Compound, Symmetry, Theory, Result
C8H10N4O5, P-1, r2SCAN+rVV10, C 2p orbital occupancy per atom 2.5; C 2p-band center vs. VBM (occupied states) -5.36 eV; H 1s orbital occupancy per atom 0.6; H 1s-band center vs. VBM (occupied states) -6.48 eV; O 2p orbital occupancy per atom 4.6; O 2p-band center vs. VBM (occupied states) -2.83 eV
La3MnAl3Sn2, P-62m, DFT (r2SCAN), Al 3p orbital occupancy per atom 2.1; E_F-referenced center of mass of the occupied Al 3p partial DOS -2.64 eV; Sn 5s orbital occupancy per atom 1.3; E_F-referenced center of mass of the occupied Sn 5s partial DOS -7.39 eV; Sn 5p orbital occupancy per atom 2.8; E_F-referenced center of mass of the occupied Sn 5p partial DOS -2.10 eV
AgRhCl4, C2/m, r2SCAN+rVV10, Ag 4d orbital occupancy per atom 9.9; Ag 4d-band center vs. VBM (occupied states) -2.17 eV; Rh 4d orbital occupancy per atom 7.6; Rh 4d-band center vs. VBM (occupied states) -3.08 eV; Cl 3p orbital occupancy per atom 5.3; Cl 3p-band center vs. VBM (occupied states) -3.80 eV
C20H17GeN, P-1, r2SCAN+rVV10, N 2p orbital occupancy per atom 3.5; N 2p-band center vs. VBM (occupied states) -2.50 eV; H 1s orbital occupancy per atom 0.7; H 1s-band center vs. VBM (occupied states) -5.00 eV; Ge 4s orbital occupancy per atom 1.0; Ge 4s-band center vs. VBM (occupied states) -8.48 eV
AcPuPO2, Cmcm, DFT (r2SCAN), Ac 6d orbital occupancy per atom 1.2; Ac 6d-band center vs. VBM (occupied states) -3.50 eV; Ac 5f orbital occupancy per atom 0.4; Ac 5f-band center vs. VBM (occupied states) -3.25 eV; Pu 6d orbital occupancy per atom 2.0; Pu 6d-band center vs. VBM (occupied states) -3.70 eV
Ba2FeScAsO3, P4/nmm, DFT (r2SCAN), As 4s orbital occupancy per atom 1.7; As 4s-band center vs. VBM (occupied states) -10.96 eV; As 4p orbital occupancy per atom 4.4; As 4p-band center vs. VBM (occupied states) -2.91 eV; O 2p orbital occupancy per atom 5.1; O 2p-band center vs. VBM (occupied states) -3.62 eV
Sr2BiFeO6, P21/c, r2SCAN+U, O 2p orbital occupancy per atom 5.2; O 2p-band center vs. VBM (occupied states) -2.35 eV
La5SnSi2, I4/mcm, DFT (r2SCAN), Sn 5p orbital occupancy per atom 3.0; E_F-referenced center of mass of the occupied Sn 5p partial DOS -1.73 eV; Si 3p orbital occupancy per atom 2.8; E_F-referenced center of mass of the occupied Si 3p partial DOS -2.04 eV
BiIn2Se4I, Pnma, r2SCAN+rVV10, Se 4p orbital occupancy per atom 4.5; Se 4p-band center vs. VBM (occupied states) -1.88 eV; I 5p orbital occupancy per atom 5.2; I 5p-band center vs. VBM (occupied states) -1.76 eV
Ti12PtIn3, P4/mmm, DFT (r2SCAN), In 5p orbital occupancy per atom 2.9; E_F-referenced center of mass of the occupied In 5p partial DOS -2.43 eV
YAg2GeSe4, Cm, DFT (r2SCAN), Se 4p orbital occupancy per atom 4.7; E_F-referenced center of mass of the occupied Se 4p partial DOS -2.85 eV
KSc(C2O4)2·2H2O, P6222, r2SCAN+rVV10, K 3p orbital occupancy per atom 6.0; K 3p-band center vs. VBM (occupied states) -10.20 eV; Sc 3d orbital occupancy per atom 1.1; Sc 3d-band center vs. VBM (occupied states) -3.26 eV; H 1s orbital occupancy per atom 0.4; H 1s-band center vs. VBM (occupied states) -5.89 eV
BaSr4Ti5O15, P4/mmm, DFT (r2SCAN), Ba 5p orbital occupancy per atom 5.9; Ba 5p-band center vs. VBM (occupied states) -10.13 eV; Ti 3d orbital occupancy per atom 2.0; Ti 3d-band center vs. VBM (occupied states) -3.32 eV; O 2p orbital occupancy per atom 5.1; O 2p-band center vs. VBM (occupied states) -2.25 eV
Hf2Ti3Ga4, P21/c, DFT (r2SCAN), Ga 4p orbital occupancy per atom 2.5; E_F-referenced center of mass of the occupied Ga 4p partial DOS -2.41 eV
Nb2TeSe8, I422, r2SCAN+rVV10, Nb 4d orbital occupancy per atom 4.1; Te 5s orbital occupancy per atom 1.9; E_F-referenced center of mass of the occupied Te 5s partial DOS -10.87 eV; Te 5p orbital occupancy per atom 4.1; E_F-referenced center of mass of the occupied Te 5p partial DOS -2.34 eV; Se 4p orbital occupancy per atom 4.2
LaAg8Ga4, I4/mmm, DFT (r2SCAN), La 5d orbital occupancy per atom 2.3; E_F-referenced center of mass of the occupied La 5d partial DOS -2.33 eV; La 4f orbital occupancy per atom 0.1; E_F-referenced center of mass of the occupied La 4f partial DOS -2.34 eV; Ag 4d orbital occupancy per atom 9.8; E_F-referenced center of mass of the occupied Ag 4d partial DOS -5.16 eV